Simulation summary

formula  space group  method  remark  enthalpy of mixing ΔH_mix from the R-3m end members Ge2Se3 and Pb2Se3 [meV/atom]
PbGe3Se6  Pm  rev-vdW-DF2  doubtful: the cell and its end members may not have kept one structure  35.24